Crystal  Space group  Functional  Aggregate shear-wave velocity V_S [km s⁻¹]  Elastic Debye temperature θ_D [K]
Na₂H₂ClF₃  Pm, no. 6  DFT-PBEsol  1.904  259.4
CdZn2Te3  Cc  DFT-PBEsol  1.861  199.9
Mg₃Te₂S  Cc, no. 9  DFT-PBEsol  1.984  215.8
InGa₂SbAs₂  Cm, no. 8  DFT-r2SCAN  2.563  283.9
KNa2Sc3Se6  Cm  MACE-MPA-0+D3(BJ) (machine-learned potential)  2.472  284.5
CoPdPt₂Ni₄Ge₂Si₂  I4mm, no. 107  MACE-MPA-0 (machine-learned potential)  1.855  266.0
ZrSn2C3  Imm2  DFT-PBEsol  2.851  377.1
Mo2IrNi  Pmm2  HISS  3.197  446.2
PtPd  Pmmn, no. 59  DFT-PBEsol  1.948  267.0
Al₂Ga₃P₃Se₃  Pm, no. 6  MACE-MPA-0 (machine-learned potential)  2.764  322.0
Fe6Co2NiSi3  Imm2  SevenNet-0 (machine-learned potential)  2.374  358.9
Na₃InP₂O₈  C2/m, no. 12  DFT-PBEsol  3.332  483.0
AgCuCdGeSe2S2  C2  PET-OMAD-S+D3(BJ) (machine-learned potential)  1.767  213.4
BaSrZnO₂Br₂  Cm, no. 8  DFT-PBEsol  1.925  226.1
Sc2Se2Te  Immm  DFT-PBEsol  2.493  278.3
HgHfO₃  R-3c, no. 167  DFT-PBEsol  2.534  360.4